[PET-OMat-S (machine-learned potential)] CuAgAl2Br8 (C2): compression modulus = 5 GPa
[HISS] potassium aluminate (KAlO2) (Pna21) (remark: without LO-TO splitting): maximum zone-center phonon frequency (no LO-TO splitting) = 936 cm-1
[DFT (LDA)] barium monoxide (BaO) (P63/mmc): mean atomic volume = 23.4 A^3/atom
[PET-OMAD-S (machine-learned potential)] GaMoSb (I4mm): compression modulus = 148 GPa
[hybrid DFT (HSE06)] SnGa2Mn6Si3 (Cmmm) (remark: doubtful: it relaxed to a cell whose proportions differ from the given one's by over 8%): DOS near EF (about ±0.4 eV) = 0.449 states/eV per atom, spin polarization P close to the Fermi level = -37.98 %, maximum local spin moment = 4.191 μ_B
[hybrid DFT (HSE06)] InZnRh2 (P4/mmm): compression modulus = 180 GPa
[AM05] Ag2Pd4SrBa3 (C2): E_form = -0.47 eV/atom
[DFT (r2SCAN)] ordered Mg0.8Zn0.2Se (R3m): mean atomic volume = 25.6 A^3/atom
[DFT (r2SCAN)] AlMnH6 (R-3) (remark: doubtful: it relaxed to a cell whose proportions differ from the given one's by over 8%): compression modulus = 21 GPa
[hybrid DFT (HSE06)] CsRb2LaI6 (R3) (remark: doubtful: it includes the strain energy of another functional's geometry): E_form = -1.77 eV/atom
[vdW-DF-C09] LiAu3Y4 (P4/mmm), +1.2% biaxial strain in the (001) plane: DOS near EF (about ±0.2 eV) = 0.703 states/eV per atom, E_strain = 2.580 meV atom⁻¹, average in-plane stress (σxx + σyy)/2 (tensile > 0) = 1.484 GPa
[hybrid DFT (HSE06)] Ag2CuLu3O6 (C2/m): average bond length from Cu to its 2 closest atoms = 1.872 angstrom, average bond length from Ag to its 2 closest atoms = 2.039 angstrom
[DFT (r2SCAN)] Al3VZr2 (R-3m): softest optical mode frequency at q = 0 (negative if unstable) = 142.7 cm-1
[rVV10] Nb3ZrS5Te3 (P3m1): DOS near EF (about ±0.4 eV) = 0.624 states/eV per atom, GH = 22.95 GPa, VRH Young's modulus = 57.76 GPa, C11 = 105.7 GPa, C12 = 29.39 GPa, C13 = 16.16 GPa
[DFT-PBEsol] Ba2Zn2AsSbF2 (P4mm), -1.5% uniaxial strain along [100] (remark: doubtful: the smearing may have much effect on the result): softest optical mode frequency at q = 0 (negative if unstable) = 46.20 cm-1
[DFT (r2SCAN)] TlCdCsCl6 (P312), -0.75% biaxial strain in the (0001) plane: unit-cell parameter a = 6.754 angstrom, unit cell dimension c = 7.921 angstrom, theoretical density = 3.515 g/cc, mean nearest-neighbour distance = 2.711 angstrom, smallest first-neighbour distance of cesium = 3.489 angstrom, distance from Cs to its farthest first-shell neighbor = 3.489 angstrom